Calculated properties

When CoNi4Al5 in P3m1 (at 8 GPa) is calculated with EAM (force field), the volume is 12.0 Å3/atom.
We ran PET-OMat-S+D3(BJ) (machine-learned potential) on HfZr2PtSe8 in P1 and found that its volume is 23.3 Å3/atom.